DFT results

r2SCAN run on Ti5CuAl4 (P4/mmm, #123) finished: a-axis length = 2.809 angstrom, c-axis length = 19.82 angstrom
r2SCAN run on Mg4TiPt5 (P4/mmm, #123) finished: a-axis length = 2.975 angstrom, c-axis length = 17.56 angstrom, D_calc = 11.97 g/cm3, mean nearest-neighbour (NN) spacing = 2.718 angstrom, shortest interatomic contact = 2.694 angstrom
r2SCAN run on HfCoGe (Pnma, #62) finished: a-axis length = 6.454 angstrom, cell length b = 3.891 angstrom, c-axis length = 7.139 angstrom, D_calc = 11.49 g/cm3, mean nearest-neighbour (NN) spacing = 2.492 angstrom, shortest interatomic contact = 2.377 angstrom
r2SCAN run on Ti4SnC2P (P-6m2, #187), Ta substituting for Ti (site 2 of 2), 1 in 16 finished: a-axis length = 3.183 angstrom, c-axis length = 12.56 angstrom, ⟨d⟩ from the doped site to its 3 NNs = 2.153 angstrom, per-atom volume change ΔV/V0 = 0.231 %
HSE06 run on IGZO (R3m, #160), Bi substituting for In, 1 in 4 finished: a-axis length = 3.359 angstrom, c-axis length = 25.74 angstrom, ⟨d⟩ from the doped site to its 6 NNs = 2.334 angstrom, per-atom volume change ΔV/V0 = 2.734 %
r2SCAN run on Hg4SSe3 (P3m1, #156), Sb substituting for S, 1 in 4 finished: a-axis length = 4.344 angstrom, c-axis length = 14.34 angstrom, ⟨d⟩ from the doped site to its 4 NNs = 2.710 angstrom, per-atom volume change ΔV/V0 = 1.589 %
PBEsol run on Ti2Mn2Ir2GaSi (P-4m2, #115), Sn substituting for Si, 1 in 4 finished: a-axis length = 4.207 angstrom, c-axis length = 5.945 angstrom, ⟨d⟩ from the doped site to its 8 NNs = 2.641 angstrom, per-atom volume change ΔV/V0 = 2.068 %
PBEsol run on TiCo (Pm-3m, #221), vanadium substituting for Co, 1 in 16 finished: a-axis length = 2.945 angstrom, ⟨d⟩ from the doped site to its 8 NNs = 2.554 angstrom, per-atom volume change ΔV/V0 = 0.432 %